{"compound": "Sr2Mn2OSe2F2", "space_group": "I4/mmm", "system": "at 12 GPa", "method": "LDA", "net magnetic moment [μB per atom]": 0.88}
{"compound": "AlCr", "space_group": "Pm-3m", "method": "PBEsol", "remark": "not the ground state", "net magnetic moment [μB per atom]": 1.32}